DFT results

formula; space group; case; functional; remark; energy of formation [eV/atom]; experiment
IrTa; I4₁/amd; -; r²SCAN+rVV10; -; -0.57; -
Re₃Ta₂W₂; Cm; -; AM05; doubtful: it includes the strain energy of another functional's geometry; -0.10; -
Fe4Co; P-3m1; -; MACE-MPA-0 (machine-learned potential); -; 0.12; -
B₅N₄P; I4̄; -; PET-OMAD-S (machine-learned potential); -; -0.84; -
MnTe4; P4/mcc; -; LDA; not the ground state; 0.12; -
Cs4Ca2Cl4IBr3; Amm2; -; PBEsol; -; -2.15; -
ordered Hf₀.₅Ti₀.₅SSe; C2/m; -; PET-OMAD-S (machine-learned potential); doubtful: it includes the strain energy of another functional's geometry; -1.35; -
Ag₆MgRh₂Sc₇; I4mm; -; PET-MAD-S 1.6 (machine-learned potential); -; -0.45; -
Al₂Cr₃MoV₆; I4mm; -; r²SCAN-L; doubtful: it includes the strain energy of another functional's geometry; -0.12; -
Ge₂Hf₃Ni₂Si₂; Cm; -; HSE06; -; -0.72; -
AuHfPd₂; P4/mmm; -; r2SCAN; -; -0.68; -
GeIrSe; P2₁; -; PBEsol; -; -0.44; -
Al₂CoTa; P4/mmm; -; LDA; doubtful: it includes the strain energy of another functional's geometry; -0.46; -
ordered Rb₀.₅Na₀.₅Mg₀.₇₅Cd₀.₂₅Bi; Fmm2; -; PBEsol; -; -0.40; -
ordered GeS₁.₅Se₀.₅; -; 2D sheet; LDA; doubtful: it includes the strain energy of another functional's geometry; -0.25; -
In₄NbRh₆Ti; I4/mmm; -; r²SCAN+rVV10; doubtful: it includes the strain energy of another functional's geometry; -0.56; -
ordered Ta₀.₅Nb₀.₅W₂; P1̄; -; HSE06; -; -0.09; -
C₄N₄TaZr₇; Pm; -; optB88-vdW; doubtful: it includes the strain energy of another functional's geometry; -1.37; -
Ca₅Ga; P4/mmm; -; r2SCAN; -; -0.16; -
MgO₃Si; Cm; -; r2SCAN; -; -2.75; MgO3Si (phase not stated): formation enthalpy -1548 kJ/mol, or -3.2098 eV/atom (298 K)
Sr2Sn2Bi; Cmmm; -; vdW-DF; doubtful: it includes the strain energy of another functional's geometry; -0.63; -
Br₃CsIn; Fm3̄m; -; PET-OMat-S (machine-learned potential); -; -1.38; -
PdSc₂Zn₆; C2/m; -; OFR2; doubtful: it includes the strain energy of another functional's geometry; -0.36; -
F₄MgMn; C2/c; -; HSE06; -; -3.26; -